At the r2SCAN meta-GGA level, Al3V3O8 in No. 166 shows a calculated band-gap energy of 0.00 eV. At the r2SCAN meta-GGA level, Ni2Ga3Sb in R3m shows a calculated band-gap energy of 0.00 eV. At the r2SCAN meta-GGA level, La5In3O in I4/mcm shows a calculated band-gap energy of 0.00 eV. According to HSE06 hybrid DFT, Al2V4O13 in No. 12 has a calculated band-gap energy of 2.42 eV.